Q: What does rev-vdW-DF2 give for an ordered monolayer of the alcohol C10H5F17O (R-OH → RO* + H*, R = 1H,1H,2H,2H-perfluorodecyl, H* on a surface anion) on bare β-Ga₂O₃(010) (remark: this kind of calculation missed its lab check; at one density or more, includes a rearrangement of the surface)?
A: The optimal packing density in terms of energy per molecule, comparing 1.46 and 2.91 is 1.46 molecules/nm².

Task: estimate the r2SCAN+rVV10 result for the ligand transfer F* + TiCl4 → Cl* + TiFCl3, which hands Cl to a top Al atom (originally bonded to 5 F; already with 1 Cl in place of as many F) on α-AlF₃(01-12) at the pentacoordinated surface site (A = 1.92 nm² per surface cell) (remark: this method missed its lab check on barriers; a higher saddle may lie on the way; no saddle was found; other bonds change too; the barrier may be largely the molecule's release from another site; the ligand ends on another atom).
Answer: overall energy barrier, desorption included (largest energy rise from any state to any later state) 1.77 eV

Q: What does DFT-PBEsol give for the band of the up-and-down vibration of H bonded to three Mo (mixed with the in-plane vibration of H bonded to three Mo; one mode per cell) at the reacting site after the step OH* → O* + H* (earlier: OH is adsorbed alone) on bare (110)-oriented Mo (A_cell = 1.1 nm²) (remark: not checked against measurements; the product may have lower forms)?
A: The surface-normal component of the infrared intensity per cell is 0.8 km/mol.

Task: estimate the r2SCAN on HSE06 geometries result for a Fᵢ-Ge_Zr pair in baddeleyite (ZrO₂) (charge 0, spin 1/2, about C1 symmetry, nucleus: O with 1 O at 2.07 Å and 3 Zr at 2.21 to 2.25 Å, part of the defect and with the most spin) (remark: a lower, rearranged state exists).
Answer: CQ(¹⁷O) -8.50 MHz and Voronoi spin population of the atom 0.585 electrons

Task: estimate the HSE06-D3(BJ)//r2SCAN+rVV10 result for the etch step (*Ge)2Ge(OH)2 + H2O(g) + NH3(g) → (*Ge)Ge(OH)3 + *GeH + NH3(g) (H2O breaking the Ge-Ge back bond, with NH3 as the proton's relay; once the site has reacted with 1 H2O) on dimerized Ge(100)-(2×1) with one terminal Ge-H bond per dimer atom (1.28 nm² slab model) (remark: its k-points omit Γ, so the gap may be too wide; the saddle covers only a later part of the step).
Answer: calculated HOMO–LUMO gap of the thin slab at the transition state, including surface states 1.79 eV

Q: What does r2SCAN+rVV10//rev-vdW-DF2 give for the surface reaction N₂H₄(ads) → 2 NH₂(ads) on Ru(0001) with C₂H₅ preadsorbed at a coverage of 5.9 nm⁻² (lateral cell area: 1.02 nm²) (remark: the same calculation in rev-vdW-DF2 missed its lab check on clean surfaces' barriers)?
A: The activation energy from the adsorbed reactant is 0.43 eV, the Ea of the reverse step, with the products adsorbed apart as the reference is 1.93 eV and the transition-state energy relative to that on the clean surface, both referenced to the gas phase is 1.24 eV.

Q: What does DFT-r2SCAN give for InN (space group P6_3mc) doped with 8.9×10²⁰ cm⁻³ of Sn replacing 2.78% of the In atoms (neutral dopants in a periodic supercell, undoped r2SCAN lattice parameters) (remark: not checked against measurements)?
A: The ⟨Δa/a⟩ expected on full cell relaxation is 0.055 %, the fractional change in the c lattice constant if the supercell were relaxed is 0.138 %, the strain ⊥ c expected on cell optimisation is 0.014 % and the linear lattice strain per unit dopant concentration is 0.62 Å3.

Task: estimate the HISS + one-dimensional multiphonon theory with HSE06 coupling result for a V_Si-Ga_Si pair in 4H-SiC (hk configuration on Si sites, total magnetic moment 3 μ_B for q = -2 and 2 μ_B for q = -3) (remark: the spin is unsure; the pair isn't bound at some charges; from an extrapolated curve; such values missed their lab check badly, and real capture can be far faster).
Answer: electron-capture cross section of the -2 charge state at room temperature, direct multiphonon process 3.9e-21 cm²

Q: What does B3LYP-D4/C-PCM give for the intermediate in the aqueous cleavage of the Si-O bond of Si(OH)3-OSiH3 (a cluster model of SiO2) by OH⁻ (6 further explicit waters, etchant at 1 mol/L, associative path; at this point: adduct)?
A: The Si–O(leaving group) distance is 1.790 Å.

Q: What does transition-state theory on rev-vdW-DF2//r2SCAN+rVV10 give for the etch step CHF3(g) → CHF2 (on 2 Zr) + F (on 1 Zr) (CHF3 breaking its C-F bond) on ZrN(100) at zero adsorbate coverage (A = 1.36 nm² per surface cell) (remark: not checked against measurements; its electronic state is in doubt)?
A: The log10 of the reaction rate per free site (s⁻¹) from the gas at 1 Torr and 25 °C is -1.4, the log10 of the reaction rate per free site (s⁻¹) from the gas at 1 Torr and 250 °C is 0.3, the log10 of the reaction rate per free site (s⁻¹) from the gas at 1 Torr and 600 °C is 1.5, the log10 k_ads→TS (s⁻¹) at 25 °C, adsorbed state as reactant is 4.5, the log10 k_ads→TS (s⁻¹) at 250 °C, adsorbed state as reactant is 8.3 and the log10 k_ads→TS (s⁻¹) at 600 °C, adsorbed state as reactant is 10.3.

Q: What does r2SCAN+rVV10 give for GeO₂(110) (rutile, initially clean) + 2.8 HCl(ads) per nm² (A = 1.07 nm² per surface cell) (remark: sensitive to the slab's thickness)?
A: The mean net atomic charge (Bader) before modification, surface Ge that gains 1 added Cl neighbours is 2.53 e, the average Bader charge on surface Ge atoms with 1 added Cl, after surface modification is 2.47 e, the mean Ge–O back-bond length before modification, for back bonds that stay intact, surface Ge bonded to 1 of the added Cl is 1.852 Å and the average backbond length to O after the modification for surface Ge bound to 1 of the added Cl (intact backbonds only) is 1.921 Å.

Q: What does RPBE ΔSCF on r2SCAN+rVV10 geometries give for a C atom (in C2H6N; bonded to 3 H and N; one of 2 alike) of the adsorbed product of the step SiMe3* → SiMe2* + Me* (earlier: SiMe3(NMe2) dissociates at its bond to NMe2) on adsorbate-free Pt (111) facet (adsorbate coverage of 0.94 per nm²) (remark: not checked against measurements; the program warned about the relaxation's electronic state; the product may have lower forms)?
A: The core-level C 1s binding-energy shift (relative to C bonded to 3 H and N in gaseous SiMe3(NMe2), after adding the adsorbate-free surface's work function) is -0.70 eV.